Calculated properties

Task: estimate the HSE06 result for the (11-20) surface of GaAl3N2P2 (space group P3m1) (7.0 Å film).
Answer: calculated smallest direct gap 2.325 eV

Q: What does PBEsol give for a Re-for-Hf substitution in tetragonal HfO2 (1 in 16) (remark: doubtful: two programs disagree under PBEsol)?
A: The substitution energy is 8.35 eV.